First-principles data

We ran r²SCAN on BiIn3Zr12 [#47] and found that its atomic volume is 22.7 A^3/atom. When AlCr3Nb2 [#166] is calculated with r²SCAN, the atomic volume is 14.1 A^3/atom. We ran r²SCAN on LaIrSiH [P4/nmm] and found that its atomic volume is 16.9 A^3/atom. When Eu(BH4)3 [Fm-3c] is calculated with r²SCAN, the atomic volume is 11.0 A^3/atom. When Cu5Ti3 [#69] is calculated with r²SCAN, the atomic volume is 13.5 A^3/atom. We ran r2SCAN+rVV10 on Br5In2LiZn [#36] and found that its atomic volume is 28.7 A^3/atom. When Br6SSn4 [#12] is calculated with r2SCAN+rVV10, the atomic volume is 30.3 A^3/atom. When Al3Ga2RuSc3 [#189] is calculated with r²SCAN, the atomic volume is 17.6 A^3/atom. When Br3H2INp2 [#156] is calculated with r2SCAN+rVV10, the atomic volume is 24.9 A^3/atom. When Np2PuRb2Se6 [#12] is calculated with r2SCAN+rVV10, the atomic volume is 33.8 A^3/atom. We ran r²SCAN on AlPtRuZn [#216] and found that its atomic volume is 13.6 A^3/atom. We ran r²SCAN on LaMg9Pt2 [#141] and found that its atomic volume is 21.3 A^3/atom. When YZrRhCu [F-43m] is calculated with r²SCAN, the atomic volume is 18.9 A^3/atom. When RhS4V2 [#12] is calculated with r²SCAN, the atomic volume is 16.0 A^3/atom. When GeMnO6Rh [#102] is calculated with r2SCAN+U, the atomic volume is 9.7 A^3/atom. When As2Na3SbSr3 [#189] is calculated with r2SCAN+rVV10, the atomic volume is 28.1 A^3/atom.